Simulation summary

orthorhombic BaPtGe2 (Cmcm); r2SCAN meta-GGA; occupation n_4p per Ge atom: 3.0; occupied Ge 4p band center relative to the Fermi level: -2.81 eV
orthorhombic Ca2SbF (Cmce); r2SCAN+rVV10; occupation n_5s per Sb atom: 1.8; centroid of the occupied Sb 5s PDOS (E_VBM = 0): -8.68 eV; occupation n_5p per Sb atom: 4.9; centroid of the occupied Sb 5p PDOS (E_VBM = 0): -1.78 eV; occupation n_2p per F atom: 5.8; centroid of the occupied F 2p PDOS (E_VBM = 0): -7.75 eV
monoclinic Y4NBr3Cl2 (C2/m); r2SCAN+rVV10; occupation n_4d per Y atom: 1.9; occupied Y 4d band center relative to the Fermi level: -3.27 eV; occupation n_2p per N atom: 4.1; occupied N 2p band center relative to the Fermi level: -4.48 eV; occupation n_4p per Br atom: 5.3; occupied Br 4p band center relative to the Fermi level: -5.94 eV
C5H9CuNO5 (P-1); r2SCAN+rVV10; occupation n_2p per C atom: 2.5; centroid of the occupied C 2p PDOS (E_VBM = 0): -5.80 eV; occupation n_2p per O atom: 4.7; centroid of the occupied O 2p PDOS (E_VBM = 0): -4.27 eV
tetragonal Cs2AuHCl6 (I4/mmm); r2SCAN+rVV10; occupation n_3p per Cl atom: 5.5; centroid of the occupied Cl 3p PDOS (E_VBM = 0): -1.52 eV
rhombohedral EuRh3Ge7 (R-3c); r2SCAN meta-GGA; occupation n_4s per Ge atom: 1.4; occupied Ge 4s band center relative to the Fermi level: -8.50 eV; occupation n_4p per Ge atom: 2.5; occupied Ge 4p band center relative to the Fermi level: -3.80 eV
triclinic C4H20MnN2O10S2 (P-1); r2SCAN+U+rVV10; occupation n_2p per C atom: 2.8; centroid of the occupied C 2p PDOS (E_VBM = 0): -6.40 eV; occupation n_2p per O atom: 5.0; centroid of the occupied O 2p PDOS (E_VBM = 0): -4.21 eV; occupation n_3p per S atom: 2.1; centroid of the occupied S 3p PDOS (E_VBM = 0): -5.41 eV
cubic NpBi (neptunium bismuthide) (Fm-3m); r2SCAN+rVV10; occupation n_6d per Np atom: 2.1; occupation n_5f per Np atom: 4.1; occupied Np 5f band center relative to the Fermi level: -1.17 eV; occupation n_6s per Bi atom: 1.5; occupied Bi 6s band center relative to the Fermi level: -10.73 eV; occupation n_6p per Bi atom: 3.6
Cs2InV2F7 (I4/mmm); r2SCAN+U; occupation n_3d per V atom: 3.4; centroid of the occupied V 3d PDOS (E_VBM = 0): -0.72 eV; occupation n_2p per F atom: 5.7; centroid of the occupied F 2p PDOS (E_VBM = 0): -5.69 eV
cubic CuCo5Te8 (F-43m); r2SCAN meta-GGA; occupation n_5p per Te atom: 4.3; occupied Te 5p band center relative to the Fermi level: -3.58 eV
monoclinic V2CrAs4 (C2/m); r2SCAN meta-GGA; occupation n_4p per As atom: 3.6; occupied As 4p band center relative to the Fermi level: -3.24 eV
cubic PtP4F12 (I-43m); r2SCAN+rVV10; occupation n_5d per Pt atom: 9.0; centroid of the occupied Pt 5d PDOS (E_VBM = 0): -3.03 eV; occupation n_3p per P atom: 1.6; centroid of the occupied P 3p PDOS (E_VBM = 0): -5.85 eV; occupation n_2p per F atom: 5.5; centroid of the occupied F 2p PDOS (E_VBM = 0): -5.97 eV
Ni3PdGe4 (Pm); r2SCAN meta-GGA; occupation n_3d per Ni atom: 8.9; occupied Ni 3d band center relative to the Fermi level: -2.48 eV; occupation n_4d per Pd atom: 9.2; occupied Pd 4d band center relative to the Fermi level: -4.26 eV; occupation n_4s per Ge atom: 1.5; occupied Ge 4s band center relative to the Fermi level: -9.12 eV
SrLa5In3 (P-62m); r2SCAN meta-GGA; occupation n_5p per In atom: 2.4; occupied In 5p band center relative to the Fermi level: -1.11 eV
monoclinic Y2Fe2C3 (C2/m); r2SCAN meta-GGA; occupation n_4d per Y atom: 2.1; occupation n_3d per Fe atom: 6.7; occupied Fe 3d band center relative to the Fermi level: -2.81 eV; occupation n_2p per C atom: 3.3; occupied C 2p band center relative to the Fermi level: -4.02 eV
La2HfRh3As4 (P-4m2); r2SCAN meta-GGA; occupation n_5d per La atom: 2.1; occupied La 5d band center relative to the Fermi level: -2.86 eV; occupation n_4f per La atom: 0.2; occupied La 4f band center relative to the Fermi level: -1.84 eV; occupation n_5d per Hf atom: 3.0; occupied Hf 5d band center relative to the Fermi level: -2.64 eV
Ba2LaRh (R3m); r2SCAN meta-GGA; occupation n_4d per Rh atom: 8.6; occupied Rh 4d band center relative to the Fermi level: -2.27 eV
Y3RhIr2Ga2Sn (Amm2); r2SCAN meta-GGA; occupation n_4s per Ga atom: 1.2; occupied Ga 4s band center relative to the Fermi level: -6.63 eV; occupation n_4p per Ga atom: 2.1; occupied Ga 4p band center relative to the Fermi level: -2.82 eV; occupation n_5s per Sn atom: 1.3; occupied Sn 5s band center relative to the Fermi level: -8.05 eV
trigonal YMgPt2Ga2 (P-3m1); r2SCAN meta-GGA; occupation n_4d per Y atom: 2.0; occupied Y 4d band center relative to the Fermi level: -2.77 eV; occupation n_5d per Pt atom: 9.1; occupied Pt 5d band center relative to the Fermi level: -3.63 eV; occupation n_4s per Ga atom: 1.3; occupied Ga 4s band center relative to the Fermi level: -6.99 eV
SrCa2Sn4 (C2/c); r2SCAN meta-GGA; occupation n_5s per Sn atom: 1.6; occupied Sn 5s band center relative to the Fermi level: -7.46 eV; occupation n_5p per Sn atom: 3.3; occupied Sn 5p band center relative to the Fermi level: -2.50 eV
monoclinic C6H8N2O4S (P21/m); r2SCAN+rVV10; occupation n_2p per N atom: 3.8; centroid of the occupied N 2p PDOS (E_VBM = 0): -6.27 eV; occupation n_3p per S atom: 3.8; centroid of the occupied S 3p PDOS (E_VBM = 0): -3.84 eV
Ca6Mg3Al (P21/m); r2SCAN meta-GGA; occupation n_3p per Al atom: 3.6; occupied Al 3p band center relative to the Fermi level: -1.11 eV
MgInSn (P2/m); r2SCAN meta-GGA; occupation n_5s per In atom: 1.3; occupied In 5s band center relative to the Fermi level: -5.29 eV; occupation n_5p per In atom: 2.3; occupied In 5p band center relative to the Fermi level: -3.35 eV; occupation n_5s per Sn atom: 1.7; occupied Sn 5s band center relative to the Fermi level: -6.91 eV
hexagonal Au3In (P63/mmc); r2SCAN meta-GGA; occupation n_5d per Au atom: 9.7; occupied Au 5d band center relative to the Fermi level: -4.65 eV; occupation n_5s per In atom: 1.3; occupied In 5s band center relative to the Fermi level: -6.19 eV; occupation n_5p per In atom: 2.4; occupied In 5p band center relative to the Fermi level: -4.16 eV
triclinic C18H15Cl2NO3 (P-1); r2SCAN+rVV10; occupation n_2p per C atom: 2.7; centroid of the occupied C 2p PDOS (E_VBM = 0): -4.89 eV; occupation n_1s per H atom: 0.7; centroid of the occupied H 1s PDOS (E_VBM = 0): -5.27 eV; occupation n_2p per O atom: 4.5; centroid of the occupied O 2p PDOS (E_VBM = 0): -3.77 eV
triclinic CaPb3Zr4O12 (P1); r2SCAN meta-GGA; occupation n_6s per Pb atom: 1.9; centroid of the occupied Pb 6s PDOS (E_VBM = 0): -5.63 eV; occupation n_6p per Pb atom: 0.9; centroid of the occupied Pb 6p PDOS (E_VBM = 0): -3.21 eV; occupation n_4d per Zr atom: 1.8; centroid of the occupied Zr 4d PDOS (E_VBM = 0): -3.48 eV
orthorhombic Nb12In3Sb (Pmmm); r2SCAN meta-GGA; occupation n_5s per Sb atom: 1.3; occupied Sb 5s band center relative to the Fermi level: -10.64 eV; occupation n_5p per Sb atom: 3.3; occupied Sb 5p band center relative to the Fermi level: -4.20 eV
PrZnGa (P63/mmc); r2SCAN meta-GGA; occupation n_5d per Pr atom: 2.3; occupied Pr 5d band center relative to the Fermi level: -1.92 eV; occupation n_3d per Zn atom: 9.9; occupied Zn 3d band center relative to the Fermi level: -7.35 eV; occupation n_4s per Ga atom: 1.3; occupied Ga 4s band center relative to the Fermi level: -6.27 eV
Ni4Rh4Cu (I4/mmm); r2SCAN meta-GGA; occupation n_3d per Ni atom: 8.7; occupied Ni 3d band center relative to the Fermi level: -2.17 eV; occupation n_4d per Rh atom: 8.3; occupied Rh 4d band center relative to the Fermi level: -3.06 eV; occupation n_3d per Cu atom: 9.7; occupied Cu 3d band center relative to the Fermi level: -2.90 eV
VFeP (Pnma); r2SCAN meta-GGA; occupation n_3d per V atom: 4.0; occupied V 3d band center relative to the Fermi level: -2.43 eV; occupation n_3d per Fe atom: 7.0; occupied Fe 3d band center relative to the Fermi level: -2.21 eV; occupation n_3p per P atom: 3.7; occupied P 3p band center relative to the Fermi level: -5.62 eV
La12Ni6P (Im-3); r2SCAN meta-GGA; occupation n_5d per La atom: 2.3; occupied La 5d band center relative to the Fermi level: -1.70 eV; occupation n_4f per La atom: 0.2; occupied La 4f band center relative to the Fermi level: -1.49 eV; occupation n_3d per Ni atom: 8.8; occupied Ni 3d band center relative to the Fermi level: -2.17 eV
orthorhombic Y6Rh2Ge (Immm); r2SCAN meta-GGA; occupation n_4p per Ge atom: 3.2; occupied Ge 4p band center relative to the Fermi level: -2.42 eV